Calculated properties

Calculations on Ti substituting for Al at the (211) twin boundary in θ-CuAl2 (one solute atom per 0.74 nm²) with PBEsol (remark: not checked against measurements) yield a ΔE$_{seg}$ for the lowest-energy segregation site, bulk CuAl$_2$ substitutional reference (negative = attractive) of -0.57 eV.